Computed values

[SCAN+rVV10] Au6GdSi2 in P4/mmm (remark: doubtful: it relaxed to a cell whose proportions differ from the given one's by over 8%): formation energy = -0.44 eV/atom
[DFT-r2SCAN] Fe3Mn2Pt5 in P4/mmm, using the Mn2Fe3Ni5 cell parameters (remark: doubtful: it relaxed to a cell whose proportions differ from the given one's by over 8%): C13 = 448.1 GPa, C33 = 618.7 GPa, C44 = 245.2 GPa, maximum site-projected spin moment = 3.641 μB, ν_VRH = 0.347, aggregate compressional wave velocity VP = 6.298 km s⁻¹
[AM05] Au2Cd2La in I4/mmm, using the LaAu2Zn2 cell parameters: density of states N(E) averaged over approximately EF ± 0.2 eV = 0.488 states/eV per atom
[SevenNet-0 (machine-learned potential)] Ge2Ti3Zr in Fmm2, ε_[100] = +0.8%, uniaxial: strain energy = 0.373 meV per atom, stress along the uniaxial loading direction (positive for tension) = 0.828 GPa
[AFQMC] Ba2CsP2Rb in P-4m2: E_coh = 2.728 eV/atom
[r²SCAN+rVV10] Ru11Si5 in Pm-3m, using the Fe11Si5 cell parameters: density of states N(E) averaged over approximately EF ± 0.4 eV = 0.672 states/eV per atom
[DFT-r2SCAN] CoGeOs2 in F-43m: density of states N(E) averaged over approximately EF ± 0.2 eV = 0.753 states/eV per atom, ⟨vF⟩ = 3.738 10⁵ m/s, degree of spin polarisation around EF = 17.87 %, maximum site-projected spin moment = 1.839 μB
[DFT-HSE06] W2MnTe4Se2 in P3m1 (remark: not the ground state): computed band gap Eg = 0.00 eV
[DFT (LDA)] Li2SSe3V2 in P3m1: hole conductivity effective mass (directional harmonic mean) = 1.228 m_e
[SOGGA] C14H10 in P21, at 1 GPa: hole conductivity effective mass (directional harmonic mean) = 1.950 m_e
[MACE-MPA-0+D3(BJ) (machine-learned potential)] chalcopyrite AgGaS2, ε_[100] = +3%, uniaxial: strain energy = 1.659 meV per atom, stress along the uniaxial loading direction (positive for tension) = 0.881 GPa
[HISS] Mn2Ni4PtPd in Pmmm, +2.25% biaxial strain in the (001) plane, other dimensions held: density of states N(E) averaged over approximately EF ± 0.2 eV = 0.213 states/eV per atom, degree of spin polarisation around EF = -23.17 %, maximum site-projected spin moment = 4.496 μB
[HSEsol] MgO2Sc6Zn in Fm-3m, +0.8% biaxial strain parallel to (110): computed band gap Eg = 0.00 eV
[DFT-PBEsol] EuO6SrTi2 in I-42m, -0.75% biaxial strain parallel to (001): net magnetic moment μ = 0.68 μ_B/atom
[DFT-HSE06] GeLiLuNi in F-43m: computed band gap Eg = 0.75 eV
[DFT-r2SCAN] IMgPZn in Pmm2 (remark: doubtful): hole conductivity effective mass (directional harmonic mean) = 0.679 m_e